DFT results

| crystal | system | functional | remark | result |
|---|---|---|---|---|
| O vacancy decorated with 2 H atoms near the amorphous HfO2/amorphous InGa3Zn2O8 interface | distance from interface 1 into the amorphous HfO2: 0.2 Å | DFT (r2SCAN) | one site in one model; includes a wider rearrangement of the stack; a lower structure may be missing; the passivant doesn't stay bonded at the defect; not checked against measurements | reaction energy of passivation with H2 as the atomic reservoir, E_F at midgap of amorphous InGa3Zn2O8 (negative if exothermic) -2.88 eV |
| model 2 of the a-SiO2/a-InGaZnO4 interface with a nearby O vacancy and added H | distance from interface 1 into the amorphous SiO2: 5.7 Å | hybrid DFT (HSE06) | one site in one model; the passivant doesn't stay bonded at the defect; its depth differs with its charge; not checked against measurements | reaction energy of passivation with H2 as the atomic reservoir, E_F at midgap of amorphous InGaZnO4 (negative if exothermic) -1.53 eV |
| oxygen vacancy with incorporated hydrogen near the interface between amorphous Al2O3 and the amorphous InGaZnO4 beneath it | distance from interface 2 into the amorphous InGaZnO4: 6.6 Å | HISS | one site in one model; a lower structure may be missing; the passivant doesn't stay bonded at the defect; includes a wider rearrangement of the stack; not checked against measurements | reaction energy of passivation with H2 as the atomic reservoir, E_F at midgap of amorphous InGaZnO4 (negative if exothermic) -2.22 eV |
| oxygen vacancy with incorporated hydrogen near the interface between amorphous HfO2 and the amorphous InGaZn4O7 beneath it | distance from interface 1 into the amorphous HfO2: 5.4 Å | hybrid DFT (HSE06) | one site in one model; the defect moves or rebonds away from this site; a lower structure may be missing; the passivant doesn't stay bonded at the defect; not checked against measurements | reaction energy of passivation with H2 as the atomic reservoir, E_F at midgap of amorphous InGaZn4O7 (negative if exothermic) -2.40 eV |
| C dangling bond (backed by three Si, a C adatom over a second-layer C) with added H near the interface of SiO2 on the polar faces of 4H-SiC (model 2) | d = 0.4 Å into a-SiO2 from interface 1, 4H-SiC(0001) Si face / a-SiO2 | DFT (r2SCAN) | one site in one model; a lower structure may be missing; the same calculation in HSE06 missed its lab check | energy of the passivation reaction with atoms taken from or returned to H2 molecules, for a Fermi level in the middle of the 4H-SiC band gap (negative when exothermic) -1.53 eV |
| Si on In's site with added H near the interface of amorphous HfO2 on amorphous In3GaZn2O8 | 3.3 Å into the amorphous In3GaZn2O8 from interface 1 | hybrid DFT (HSE06) | one site in one model; not checked against measurements | reaction energy of passivation with H2 as the atomic reservoir, E_F at midgap of amorphous In3GaZn2O8 (negative if exothermic) -1.64 eV |
| Si dangling bond (backed by two O and one Si) with added H near the interface of SiO2 on Si(001) (model 2) | distance from interface 1 into the amorphous SiO2: 0.9 Å | HISS | one site in one model; the defect moves or rebonds away from this site; a lower structure may be missing; the same calculation in HSE06 missed its lab check | E(products) − E(reactants) for passivation by atom exchange with molecular H2, with ε_F at silicon midgap -0.29 eV |
| O vacancy decorated with 2 H atoms near the amorphous Al2O3/amorphous InGaZn4O7 interface | distance from interface 1 into the amorphous Al2O3: 5.2 Å | hybrid DFT (HSE06) | one site in one model; a nearby site is lower; a lower state of another sort isn't counted; includes a wider rearrangement of the stack; a lower structure may be missing; the passivant doesn't stay bonded at the defect; an unsure charge correction; not checked against measurements | reaction energy of passivation with H2 as the atomic reservoir, E_F at midgap of amorphous InGaZn4O7 (negative if exothermic) -2.30 eV |
| oxygen vacancy with incorporated hydrogen near the interface between amorphous Al2O3 and the amorphous InGa3Zn2O8 beneath it | distance from interface 1 into the amorphous InGa3Zn2O8: 4.9 Å | HISS | one site in one model; a lower structure may be missing; the passivant doesn't stay bonded at the defect; includes a wider rearrangement of the stack; its depth differs with its charge; not checked against measurements | reaction energy of passivation with H2 as the atomic reservoir, E_F at midgap of amorphous InGa3Zn2O8 (negative if exothermic) -1.98 eV |
| P on Si's site with added H near the interface of HfO2/SiO2 on Si0.75Ge0.25(001) strained to Si | 3.1 Å beneath interface 1 in Si0.75Ge0.25, upper (001) Si0.75Ge0.25–SiO2 interface | DFT (r2SCAN) | one site in one model; the passivant doesn't stay bonded at the defect; not checked against measurements | passivation energy ΔE_pass w.r.t. molecular H2 at E_F − E_VBM = E_g/2 in Si0.75Ge0.25 (< 0 if exothermic) 0.51 eV |
| Si dangling bond (backed by two N and one O) with added H near the interface of Si2N2O on Si(001) | distance from interface 1 into the amorphous Si2N2O: 3.5 Å | DFT (r2SCAN) | one site in one model; a lower structure may be missing; not checked against measurements | E(products) − E(reactants) for passivation by atom exchange with molecular H2, with ε_F at silicon midgap -1.75 eV |
| Ti replacing In, plus added H, near the interface of an amorphous Al2O3 layer on amorphous In3GaZn2O8 | distance from interface 1 into the amorphous In3GaZn2O8: 2.3 Å | hybrid DFT (HSE06) | one site in one model; not checked against measurements | reaction energy of passivation with H2 as the atomic reservoir, E_F at midgap of amorphous In3GaZn2O8 (negative if exothermic) -1.88 eV |